| crystal | symmetry | method | log moment slope with log volume | hydrostatic bulk modulus [GPa] |
|---|---|---|---|---|
| Sc3WFe8 | R3m, No. 160 | r2SCAN meta-GGA | 1.11 | 137 |